{"formula": "FrMnSb", "sg": "P4/nmm", "xc": "SOGGA", "remark": "doubtful", "conduction-band effective mass [mₑ]": 1.05}
{"formula": "GeO5Sc2", "sg": "C2/c", "xc": "PBEsol", "conduction-band effective mass [mₑ]": 0.82}